Simulation summary

| Formula | Space group | System | Method | Result |
|---|---|---|---|---|
| Mn2BN | P63/mmc, #194 | double counting: fixed, bands: pbesol, kelvin: 600 | PBEsol+DMFT at 600 K with a fixed double counting, paramagnetic | charge gap of the paramagnetic DMFT solution 0.0 eV; ratio of the DMFT effective mass to the band mass 1.83; linear specific-heat coefficient γ (DMFT, per f.u.) 14.8 mJ/(mol K²); long-time μ_loc (DMFT) 0.68 Bohr magnetons; max. local √⟨m_z²⟩ (DMFT) 2.10 Bohr magnetons |
| TiMnFe4 | F-43m, #216 | double counting: fixed, bands: r2scan, kelvin: 600 | r2SCAN+DMFT at 600 K with a fixed double counting, paramagnetic | charge gap of the paramagnetic DMFT solution 0.0 eV; maximum single-axis long-lived local moment of the paramagnetic phase from DMFT 3.41 Bohr magnetons; max. local √⟨m_z²⟩ (DMFT) 3.61 Bohr magnetons |
| Cr3S4 | I41/amd, #141 | double counting: following, bands: pbesol, kelvin: 600 | PBEsol+DMFT at 600 K, paramagnetic | charge gap of the paramagnetic DMFT solution 0.4 eV; maximum single-axis long-lived local moment of the paramagnetic phase from DMFT 3.91 Bohr magnetons; max. local √⟨m_z²⟩ (DMFT) 4.02 Bohr magnetons |
| TiTa7Fe4Ir6Sn8 | P-4m2 | double counting: fixed, bands: r2scan, kelvin: 600 | r2SCAN+DMFT at 600 K with a fixed double counting, paramagnetic | charge gap of the paramagnetic DMFT solution 0.0 eV; maximum single-axis long-lived local moment of the paramagnetic phase from DMFT 0.60 Bohr magnetons; max. local √⟨m_z²⟩ (DMFT) 1.75 Bohr magnetons |